Simulation summary

Ba5 Co4 Mn1 O14 [P21, monoclinic] by r2SCAN+U → 2p orbital population per O atom (occupied states) 5.1, occupied O 2p band center relative to the valence band maximum -2.80 eV
Ac2 Cs2 O10 Ti3 [I4/mmm, tetragonal] by r2SCAN meta-GGA → 5p orbital population per Cs atom (occupied states) 5.9, occupied Cs 5p band center relative to the valence band maximum -7.02 eV, 6d orbital population per Ac atom (occupied states) 1.0, occupied Ac 6d band center relative to the valence band maximum -2.56 eV, 5f orbital population per Ac atom (occupied states) 0.4, occupied Ac 5f band center relative to the valence band maximum -2.02 eV
Ca1 Cr1 F6 K1 [P-31c, trigonal] by r2SCAN+U → 3p orbital population per K atom (occupied states) 6.0, occupied K 3p band center relative to the valence band maximum -11.00 eV, 3d orbital population per Cr atom (occupied states) 3.9, occupied Cr 3d band center relative to the valence band maximum -1.95 eV, 2p orbital population per F atom (occupied states) 5.7, occupied F 2p band center relative to the valence band maximum -3.39 eV
As3 Li5 Sn1 [C2/c, monoclinic] by r2SCAN meta-GGA → 5s orbital population per Sn atom (occupied states) 1.3, tin 5s band centre (filled states only, Fermi level at zero) -7.86 eV, 5p orbital population per Sn atom (occupied states) 2.3, 4s orbital population per As atom (occupied states) 1.7, arsenic 4s band centre (filled states only, Fermi level at zero) -10.06 eV, 4p orbital population per As atom (occupied states) 4.4
As3 Se5 Y8 [R-3m, rhombohedral] by r2SCAN meta-GGA → 4d orbital population per Y atom (occupied states) 2.1, 4s orbital population per As atom (occupied states) 1.5, arsenic 4s band centre (filled states only, Fermi level at zero) -11.62 eV, 4p orbital population per As atom (occupied states) 3.9, arsenic 4p band centre (filled states only, Fermi level at zero) -3.47 eV, 4p orbital population per Se atom (occupied states) 4.7
Ce2 In1 Pd2 [P4/mbm, tetragonal] by r2SCAN meta-GGA → 5d orbital population per Ce atom (occupied states) 2.2, cerium 5d band centre (filled states only, Fermi level at zero) -2.35 eV, 4f orbital population per Ce atom (occupied states) 1.1, cerium 4f band centre (filled states only, Fermi level at zero) -0.35 eV, 4d orbital population per Pd atom (occupied states) 9.2, palladium 4d band centre (filled states only, Fermi level at zero) -3.50 eV
SrC2O2N2 [R3c] by r2SCAN meta-GGA → 2p orbital population per C atom (occupied states) 1.7, occupied C 2p band center relative to the valence band maximum -6.14 eV, 2p orbital population per O atom (occupied states) 4.8, occupied O 2p band center relative to the valence band maximum -2.88 eV, 2p orbital population per N atom (occupied states) 3.9, occupied N 2p band center relative to the valence band maximum -3.25 eV
Co2 F16 Sr5 [Ccce, orthorhombic] by r2SCAN+U → 3d orbital population per Co atom (occupied states) 6.6, occupied Co 3d band center relative to the valence band maximum -4.24 eV, 2p orbital population per F atom (occupied states) 5.7, occupied F 2p band center relative to the valence band maximum -1.73 eV